First-principles data

1. Mn4Ni15Ga (P4/mmm): r²SCAN average Bader charge of Mn 0.68 e, average Bader charge of Ni -0.21 e, average Bader charge of Ga 0.44 e
2. Ca5In (P4/mmm): r²SCAN average Bader charge of Ca 0.42 e, average Bader charge of In -2.08 e
3. Bi1 Sc3 Te8 Tl4 (R-3m, No. 166): r2SCAN+rVV10 average Bader charge of Tl 0.48 e, average Bader charge of Bi 0.85 e, average Bader charge of Sc 1.70 e, average Bader charge of Te -0.98 e
4. Al7 Fe2 La1 Mg1 (Pbam, No. 55): r²SCAN average Bader charge of La 1.23 e, average Bader charge of Mg 1.55 e, average Bader charge of Fe -3.71 e, average Bader charge of Al 0.66 e
5. Bi2 Eu1 Mg5 Sb2 (P-3m1, No. 164): r2SCAN+rVV10 average Bader charge of Eu 1.35 e, average Bader charge of Mg 1.54 e, average Bader charge of Bi -2.29 e, average Bader charge of Sb -2.24 e
6. Cs1 O8 S2 Ti1 (P-1, No. 2): r2SCAN+U average Bader charge of Cs 0.93 e, average Bader charge of Ti 2.19 e, average Bader charge of S 4.11 e, average Bader charge of O -1.42 e
7. Cu1 Ni3 Y3 (Cmcm, No. 63): r²SCAN average Bader charge of Y 1.49 e, average Bader charge of Ni -1.26 e, average Bader charge of Cu -0.69 e
8. Ag1 Ga12 Sc3 (P4/mmm, No. 123): r²SCAN average Bader charge of Sc 1.41 e, average Bader charge of Ag -0.20 e, average Bader charge of Ga -0.34 e
9. C1 Mg2 Ni4 (I41/amd, No. 141): r²SCAN average Bader charge of Mg 1.57 e, average Bader charge of Ni -0.52 e, average Bader charge of C -1.07 e
10. CuMgMn3O8 (Cm): r2SCAN+U average Bader charge of Cu 1.22 e, average Bader charge of Mg 1.76 e, average Bader charge of Mn 1.99 e, average Bader charge of O -1.12 e
11. La1 P2 Rh5 Sn1 (P4/mmm, No. 123): r²SCAN average Bader charge of La 1.61 e, average Bader charge of Rh -0.44 e, average Bader charge of Sn 0.77 e, average Bader charge of P -0.08 e
12. Ga2 Y1 Zn10 (Fmmm, No. 69): r²SCAN average Bader charge of Y 1.60 e, average Bader charge of Zn -0.10 e, average Bader charge of Ga -0.28 e
13. ScPt7Si2 (I4/mmm): r²SCAN average Bader charge of Sc 1.74 e, average Bader charge of Pt -0.71 e, average Bader charge of Si 1.63 e
14. P3 S4 Sc8 (C2/m, No. 12): r²SCAN average Bader charge of Sc 1.54 e, average Bader charge of P -1.97 e, average Bader charge of S -1.60 e
15. B2 Ca3 Pt9 Si1 (P-3m1, No. 164): r²SCAN average Bader charge of Ca 1.44 e, average Bader charge of Pt -0.66 e, average Bader charge of Si 1.11 e, average Bader charge of B 0.25 e
16. C1 Ca2 Co2 Ge2 (C2/m, No. 12): r²SCAN average Bader charge of Ca 1.39 e, average Bader charge of Co -0.14 e, average Bader charge of Ge -0.69 e, average Bader charge of C -1.14 e
17. C9H14Cl3HgN (Ama2, No. 40): r2SCAN+rVV10 average Bader charge of N -1.05 e, average Bader charge of H 0.08 e, average Bader charge of Hg 0.87 e, average Bader charge of C 0.09 e, average Bader charge of Cl -0.57 e
18. Ba1 Ca5 (P4/mmm, No. 123): r²SCAN average Bader charge of Ba 0.53 e, average Bader charge of Ca -0.11 e
19. CaAu2Zn6 (P4/mmm): r²SCAN average Bader charge of Ca 1.46 e, average Bader charge of Au -1.03 e, average Bader charge of Zn 0.10 e
20. ordered Ba0.5Sr0.5Sn3 (R-3m, No. 166): r²SCAN average Bader charge of Ba 1.19 e, average Bader charge of Sr 1.35 e, average Bader charge of Sn -0.42 e
21. Ag3 Fe1 Sc4 (P4/mmm, No. 123): r²SCAN average Bader charge of Sc 1.48 e, average Bader charge of Fe -1.53 e, average Bader charge of Ag -1.46 e
22. Ag2 Ba1 Ge1 Sn1 (I4mm, No. 107): r²SCAN average Bader charge of Ba 1.28 e, average Bader charge of Ag -0.30 e, average Bader charge of Sn -0.21 e, average Bader charge of Ge -0.46 e
23. Ca3 Ge4 Pt2 Rh2 (Immm, No. 71): r²SCAN average Bader charge of Ca 1.45 e, average Bader charge of Rh -0.63 e, average Bader charge of Pt -1.34 e, average Bader charge of Ge -0.10 e
24. C2H8Co3O10S2 (P21/c, No. 14): r2SCAN+rVV10 average Bader charge of Co 1.41 e, average Bader charge of H 0.36 e, average Bader charge of C -0.15 e, average Bader charge of O -1.34 e, average Bader charge of S 3.32 e